- aluminum nitride, Br_i diffusion, q = -1: RPA+ on HSE06's orbitals (remark: r2SCAN's barrier changed by +0.30 eV from the smaller supercell to the larger, so it may not be converged in the cell's size; r2SCAN's value in the smaller cell, where this and the later corrections are taken, differs from the larger cell's by 0.31 eV; this method missed its lab check) migration barrier (within the (0 0 1) plane) 1.37 eV